Simulation summary

formula; system; functional; remark; net spin magnetic moment per cell [Bohr magnetons]; highest spin moment of any atom [Bohr magnetons]
zinc-blende BP; substitutional Cu on the B site, 1 of 27 replaced; r2SCAN; doubtful; 0.296; 0.050